DFT results

DFT-PBE predicts that the (100) surface of CrMnB8 (space group C2/m) (10.8 Å film) has a vacuum work function of 5.32 eV.